{"compound": "enargite (Cu3AsS4)", "system": "(100)-oriented surface, Cu2S2 termination above CuAsS2, from the bulk band edges", "method": "r²SCAN", "VBM depth below vacuum [eV]": 5.73}
{"compound": "GaGeSe", "space_group": "R-3m", "method": "HSE06", "calculated monolayer band gap [eV]": 1.36}